BaRhPt₂Ga₄(101̄0) slab (R3̄m, #166), 6.1 Å film
functional: r2SCAN+SOC
electronic density of states near the Fermi level (within about 0.2 eV): 0.506 states/eV per atom

Ba₂MgAu₆Si(112̄0) slab (R3̄m, #166), 10.1 Å film
functional: r2SCAN
average nearest-neighbor distance ⟨d_NN⟩: 2.675 Å
film thickness (nucleus to nucleus): 9.480 Å
minimum nearest-neighbour distance: 2.406 Å

TaRu₃Co₂Al₄(010) slab (Amm2, #38), 6.3 Å film
functional: PET-OMat-S (machine-learned potential)
surface energy per unit area: 2.21 J/m^2

Zr3GaO (Cmcm), neutral Zr vacancy (14-fold site), 30-atom cell, from the pure elements
functional: BEEF-vdW
remark: doubtful: it includes the strain energy of another functional's geometry
ΔE_f: 2.30 eV